First-principles data

## Sn2Si3O10 [C2]
DFT-r2SCAN results
mean distance from the Sn site to its 4 nearest neighbours: 1.929 Å